Simulation summary

gas-phase dissociation Si(OMe) → Si + OCH3 by r2SCAN-D4//ωB97X-D3(BJ) (remark: not checked against measurements) => bond cleavage energy at 0 K 4.37 eV
gas-phase CH₂(SiH₃)₂ fragmentation yielding CH₂SiH₃ and SiH₃, parent molecule: 1,3-disilapropane by CCSD(T)//ωB97X-D3(BJ) (remark: not checked against measurements) => bond cleavage energy at 0 K 3.71 eV
splitting of a free CFBrI molecule into neutral CBrI and F fragments by CCSD(T)//ωB97X-D3(BJ) (remark: not checked against measurements) => bond cleavage energy at 0 K 4.16 eV
gas-phase dissociation AlBr3(NHMe2) → AlBr3 + HNMe2 by ωB97M-V//ωB97X-D3(BJ) (remark: not checked against measurements) => bond cleavage energy at 0 K 1.83 eV